extra O atom at an interstitial site near the amorphous Al₂O₃/amorphous InGa₃Zn₂O₈ interface (charge-dependent bonding (+1: 1 Al + 1 O, -2: 4 Al), 3.6 Å within a-Al₂O₃ from interface 1) was studied in DFT (r2SCAN) (remark: one site in one model; shallow levels aren't counted), where its stable charge state at the VBM of amorphous InGa₃Zn₂O₈ equals 1 e and its equilibrium charge state at E_F = E_C in a-InGa₃Zn₂O₈ equals -2 e.